Calculated properties

| Compound | Space group | System | Functional | Result |
|---|---|---|---|---|
| UCuSn | P63/mmc | +3% biaxial strain in the (0001) plane, other dimensions held | PBEsol | density of states within about 0.2 eV of the Fermi level 1.363 states/eV per atom; spin polarisation near the Fermi level 42.64 %; largest spin moment on one atom 2.161 μB; energy relative to the unstrained cell 25.84 meV/atom; mean in-plane stress, positive in tension 6.662 GPa |
| Hg3RbNa2BiAs | P3m1 | - | WC | density of states within about 0.2 eV of the Fermi level 0.356 states/eV per atom |
| Ag2F3 | R-3c | input structure in space group R-3 | MGGAC | density of states within about 0.2 eV of the Fermi level 0.440 states/eV per atom |
| Ta3Ir2 | P4/mmm | - | LDA | density of states within about 0.2 eV of the Fermi level 0.846 states/eV per atom |